First-principles data

PBEsol gives a (11-20)-oriented surface of Sn3Ge4C (P3m1, #156) (10.1 Å thick) an E_vac − EF of 4.5 eV.

optB88-vdW gives a (110)-oriented surface of Pd4AuZn5 (P4/mmm, #123) (8.1 Å thick) (remark: doubtful: it includes the strain energy of another functional's geometry) a surface energy σ of 1.3 J m⁻².

PBEsol predicts that a (101)-oriented surface of TaNb4Si3 (I4/mcm, #140) (9.0 Å thick) has an E_vac − EF of 4.0 eV.

mBEEF predicts that LiFeSi2O6 (C2/c) (remark: not the ground state) has a maximum local spin moment of 4.190 Bohr magnetons.

AM05 predicts that PtPd2In (P4/mmm) has a density of states within about 0.4 eV of the Fermi energy of 0.777 states/eV per atom.

HSE06 gives Al substituting for Zn (site 1 of 2) in MgZn4 (C2/m) (1 in 24) (remark: doubtful) a density of states within about 0.4 eV of the Fermi energy of 0.271 states/eV per atom.

r2SCAN+SOC gives a (100)-oriented surface of ZrAu2 (I4/mmm, #139) (3.5 Å thick) a surface energy σ of 1.8 J m⁻².

PET-OMat-S (machine-learned potential) predicts that Ta5Nb3C8 (R-3m, #166) has a bulk elastic modulus of 302 GPa.

r²SCAN gives a (110)-oriented surface of MnNi2Ga3 (P4/mmm, #123) (3.9 Å thick) a surface energy σ of 1.2 J m⁻².

r²SCAN predicts that a (11-20)-oriented surface of SrCu2Sn (R-3m, #166) (8.9 Å thick) has an E_vac − EF of 3.7 eV.

r²SCAN predicts that neutral S on the Te site (site 1 of 5) in Ge7S2Te5 (Cm, #8) (56-atom supercell) has an average outward displacement of the defect's nearest neighbors of -0.098 angstrom and a maximum host-atom displacement of 0.209 angstrom.

mBEEF gives a neutral Ca self-interstitial in CaRuPtSi2 (I-4m2, #119) (25-atom supercell) a density of states within about 0.4 eV of the Fermi energy of 0.302 states/eV per atom.

r2SCAN+SOC predicts that the (110) surface of TaPt (P4/mmm) (9.9 Å film) has an E_vac − EF of 4.6 eV.

vdW-DF3-opt1 gives a (010)-oriented surface of Ti2TaRu3 (Cmmm, #65) (13.0 Å thick) (remark: doubtful: it includes the strain energy of another functional's geometry) a surface energy σ of 2.7 J m⁻².

mBJ gives Si substituting for P in SnP2O6F2 (P-3) (1 in 6) a total spin moment per cell of 1 Bohr magnetons and a maximum local spin moment of 0.340 Bohr magnetons.

rev-vdW-DF2 predicts that a substitutional Ga impurity at the Sn site in ZrSnS2Se2 (P-1, #2) (site fraction 1/4) (remark: doubtful: it includes the strain energy of another functional's geometry) has a substitution energy of 0.1 eV.

HSE06 gives a (110)-oriented surface of SrScCuSSe2 (Cmcm, #63) (11.2 Å thick) an electron affinity χ of 3.2 eV.

HSE06 predicts that a substitutional As impurity at the P site in AgZrPO5 (C2/c, #15) (site fraction 1/4) (remark: doubtful) has a substitution energy of 3.9 eV.

r2SCAN+rVV10 gives Co substituting for Cu in Cu3TaS3Te (R3m) (1 in 12) a total spin moment per cell of 2 Bohr magnetons and a maximum local spin moment of 1.826 Bohr magnetons.

N12 predicts that a (10-11)-oriented surface of Cu3Si2 (R-3m, #166) (9.3 Å thick) has a density of states within about 0.2 eV of the Fermi energy of 0.324 states/eV per atom.

rVV10 predicts that In2Te5(II) has a mean interlayer spacing ⟨d⟩ of 6.760 angstrom.

HSE06 predicts that a (11-20)-oriented surface of Rb4BeP2 (R-3m, #166) (5.7 Å thick) has an avg. NN distance rNN of 2.672 angstrom, a height difference between the highest and lowest nuclei in the film of 3.791 angstrom and a min. internuclear distance of 1.984 angstrom.

r²SCAN gives Ta5Rh4Pd (P4/mmm, #123) a density of states within about 0.2 eV of the Fermi energy of 0.726 states/eV per atom.

PBEsol predicts that a neutral vacant Ti site (6-fold site) in Ti7Co6 (R-3m, #166) (52-atom supercell) has a density of states within about 0.4 eV of the Fermi energy of 1.132 states/eV per atom.